DFT results

HSE06 hybrid DFT predicts that neutral nitrogen at an interstitial site (N_i) in K2ZrTaO6 (Fm-3m, #225) (30-atom cell) has a near-Fermi-level density of states (DOS, window half-width ≈ 0.4 eV) of 0.002 states/eV per atom.

DFT (PBEsol) gives the (100) Zr4CoPt surface (I422, #97) (13.0 Å film) a workfunction of 3.14 eV.

r2SCAN meta-GGA predicts that NbMoRuC (P-6m2) has a formation energy per atom of -0.20 eV atom⁻¹.

DFT (PBEsol) gives Li4Sr4As3P (Pm) (remark: doubtful) a low-frequency dielectric constant of 19.2.

AM05 gives ordered Nb0.6Ta0.4N (Cm, #8) (remark: doubtful: it includes the strain energy of another functional's geometry) a formation energy per atom of -1.26 eV atom⁻¹.

mTASK gives a tantalum dopant on a cadmium site (TaCd) in zinc-blende CdTe (F-43m, #216) (1 in 16) (remark: doubtful: the moment doesn't fit the electron count, so bands are partly filled on this k-mesh) a net spin magnetisation per cell of 1.252 Bohr magnetons and a max. atomic spin moment ms of 1.010 Bohr magnetons.

r2SCAN meta-GGA predicts that the (110) fluorite-type RaF2 surface (4.5 Å film) has an electron affinity (EA) of 0.71 eV.

DFT (PBEsol) predicts that the (101) W2Co surface (I4/mcm, #140) (3.7 Å film) has a surface energy of 3.57 J/m².